Computed values

According to r2SCAN+U, FeGaInO<sub>4</sub> (space group P2/m, no. 10) has a magnetic moment of 0.00 μB per atom.

At the HSE06 level, GeO<sub>8</sub>S<sub>2</sub> (space group P2<sub>1</sub>/c, no. 14) shows a magnetic moment of 0.00 μB per atom.

According to r2SCAN+rVV10, CsTl3Mo2O8 (space group P-3m1) has a magnetic moment of 0.00 μB per atom.

At the r2SCAN+U level, Cu<sub>2</sub>MoO<sub>4</sub> (space group C2/c, no. 15) shows a magnetic moment of 0.00 μB per atom.

According to r²SCAN, PtY<sub>3</sub> (space group Pnma, no. 62) has a magnetic moment of 0.14 μB per atom.

According to r2SCAN+U+rVV10, CuO<sub>3</sub>Ta (space group R-3, no. 148) has a magnetic moment of 0.00 μB per atom.

At the r²SCAN level, Ca4NiAu7 (space group Pm) shows a magnetic moment of 0.00 μB per atom.

According to r²SCAN, B<sub>2</sub>BaFHO<sub>8</sub>Si<sub>2</sub> (space group P1, no. 1) has a magnetic moment of 0.00 μB per atom.

According to r²SCAN, C<sub>2</sub>GeTa<sub>3</sub> (space group P6<sub>3</sub>/mmc, no. 194) has a magnetic moment of 0.00 μB per atom.

According to r²SCAN, AgAlCu (space group P2/m, no. 10) has a magnetic moment of 0.00 μB per atom.

At the r²SCAN level, FeHfSi (space group Pnma, no. 62) shows a magnetic moment of 0.67 μB per atom.

At the r2SCAN+U level, FeO<sub>6</sub>Sr<sub>2</sub>Ti (space group P4/mmm, no. 123) (remark: the magnetic order is undecided) shows a magnetic moment of 0.40 μB per atom.

At the HSE06 level, NASICON-type NaO<sub>12</sub>P<sub>3</sub>Ti<sub>2</sub> shows a magnetic moment of 0.00 μB per atom.

At the r2SCAN+D4 level, La<sub>7</sub>O<sub>8</sub>Te<sub>2</sub> (space group I4mm, no. 107) (remark: the magnetic order is undecided) shows a magnetic moment of 0.04 μB per atom.

At the r²SCAN level, La<sub>4</sub>O<sub>21</sub>Pb<sub>4</sub>Ti<sub>5</sub>Tl<sub>2</sub> (space group P4/m, no. 83) shows a magnetic moment of 0.00 μB per atom.

At the r²SCAN level, Co<sub>2</sub>PbSnTa<sub>2</sub>W<sub>2</sub> (space group Pmm2, no. 25) (remark: the magnetic order is undecided) shows a magnetic moment of 0.00 μB per atom.

According to r²SCAN, AlNdO<sub>12</sub>Pb<sub>2</sub>SrTi<sub>3</sub> (space group C2/c, no. 15) (remark: 4f moments left out) has a magnetic moment of 0.00 μB per atom.

According to r2SCAN+rVV10, half-Heusler LiMgSb has a magnetic moment of 0.00 μB per atom.

At the r²SCAN level, LiSn4Se8 (space group R3m) shows a magnetic moment of 0.00 μB per atom.

At the r²SCAN level, C<sub>8</sub>InNb<sub>16</sub>PbSi<sub>6</sub> (space group P-6, no. 174) shows a magnetic moment of 0.00 μB per atom.

At the r2SCAN+rVV10 level, Ba<sub>3</sub>C<sub>6</sub>Ni<sub>2</sub> (space group R-3m, no. 166) shows a magnetic moment of 0.00 μB per atom.

According to HSE06, beta-MoO<sub>4</sub>Zn has a magnetic moment of 0.00 μB per atom.

At the r²SCAN level, Ba<sub>5</sub>NiPd<sub>3</sub>Zn (space group Cmc2<sub>1</sub>, no. 36) shows a magnetic moment of 0.00 μB per atom.

At the HSE06 level, ordered BaTe<sub>0.5</sub>S<sub>0.5</sub> (space group R-3m, no. 166) shows a magnetic moment of 0.00 μB per atom.